Calculated properties

According to PBE+D3, Na3AsS4 (sodium thioarsenate) (P-421c) has an energy of formation of -0.93 eV/atom.
At the DFT-LDA level, BiTl (F-43m) (remark: doubtful: it includes the strain energy of another functional's geometry) shows an energy of formation of 0.25 eV/atom.
According to WC, TaNbP2 (Pc) (remark: doubtful: it includes the strain energy of another functional's geometry) has an energy of formation of -1.06 eV/atom.
According to PET-MAD-S 1.6 (machine-learned potential), Ga2InSb3 (Imm2) has an energy of formation of -0.23 eV/atom.
At the DFT (PBEsol) level, SnGe (R-3m) shows an energy of formation of 0.10 eV/atom.
At the AM05 level, Ta2YLaO8 (C2) (remark: doubtful: it includes the strain energy of another functional's geometry) shows an energy of formation of -3.20 eV/atom.
According to SevenNet-0 (machine-learned potential), Ga3As2Sb (Imm2) has an energy of formation of -0.27 eV/atom.
According to PW91, Pd2SiGe (P21) (remark: doubtful: it includes the strain energy of another functional's geometry) has an energy of formation of -0.33 eV/atom.
According to PET-MAD-S 1.6 (machine-learned potential), TaScC2 (R-3m) has an energy of formation of -0.84 eV/atom.
According to rev-vdW-DF2, Ga2Sc2Li (P4/mbm) (remark: doubtful: it includes the strain energy of another functional's geometry) has an energy of formation of -0.47 eV/atom.
According to revPBE, V2Te3 (R-3) (remark: doubtful: it includes the strain energy of another functional's geometry) has an energy of formation of -0.34 eV/atom.
At the SevenNet-l3i5 (machine-learned potential) level, TiMo5Co4Si6 (Amm2) shows an energy of formation of -0.53 eV/atom.
At the DFT (PBEsol) level, Ga5AlN6 (P31m) shows an energy of formation of -0.77 eV/atom.
According to PET-OMAD-S (machine-learned potential), a sheet of Pb4TeSe3 has an energy of formation of -0.37 eV/atom.
According to WC, Co3Tc (Pm-3m) has an energy of formation of 0.11 eV/atom.
At the MACE-MPA-0+D3(BJ) (machine-learned potential) level, Al8Te2Se3S3 (P3m1) shows an energy of formation of -0.61 eV/atom.
At the PBE+D3(BJ) level, HfTaSe2Te2 (Pm) shows an energy of formation of -0.79 eV/atom.
According to vdW-DF, HfSi3O8 (C2) has an energy of formation of -2.94 eV/atom.
At the PBE+D3(BJ) level, Sc2Sb2S3Te3 (Cm) shows an energy of formation of -0.83 eV/atom.
According to vdW-DF-C09, TiSnGe4O12 (C2) has an energy of formation of -1.86 eV/atom.
According to LAK, Si3GeC2O2S2 (P1) (remark: doubtful: it includes the strain energy of another functional's geometry) has an energy of formation of -0.78 eV/atom.
At the r2SCAN+rVV10 level, AlB2-type HfB2 (P6/mmm) (remark: doubtful: it includes the strain energy of another functional's geometry) shows an energy of formation of -1.10 eV/atom. In experiments on HfB2 (P6/mmm), the formation enthalpy is -326.4 kJ/mol, or -1.128 eV/atom.
At the MACE-MPA-0 (machine-learned potential) level, tetragonal calcium titanium oxide shows an energy of formation of -3.28 eV/atom. Experiment gives CaTiO3 (Pnma) a formation enthalpy of -397.4 kcal/mol.
At the DFT-LDA level, NbTiSi4 (F222) shows an energy of formation of -0.66 eV/atom.
According to PET-OMAD-S (machine-learned potential), AsP3 (Cm) (remark: doubtful: it includes the strain energy of another functional's geometry) has an energy of formation of 0.04 eV/atom.
At the WC level, Zr4H7O (P-43m) (remark: doubtful: it includes the strain energy of another functional's geometry) shows an energy of formation of -0.99 eV/atom.
At the DFT (PBEsol) level, InAl5As2P4 (P1) shows an energy of formation of -0.47 eV/atom.
According to RPBE, KAg3 (Pm-3m) has an energy of formation of 0.25 eV/atom.
According to SevenNet-l3i5 (machine-learned potential), Bi2Fe2CuAu (P-4m2) has an energy of formation of 0.26 eV/atom.
At the MACE-MPA-0 (machine-learned potential) level, Ga2InAlSb4 (Cm) shows an energy of formation of -0.15 eV/atom.
According to DFT (PBEsol), Re2YGeC (Cmcm) has an energy of formation of -0.29 eV/atom.
According to DFT (PBEsol), ScAlO3 (scandium aluminate) (Cm) has an energy of formation of -3.24 eV/atom.